crystal, symmetry, functional, remark, formation energy [eV per atom]
InSn2NbO6, P4/mmm, DFT-r2SCAN, doubtful: it includes the strain energy of another functional's geometry, -1.7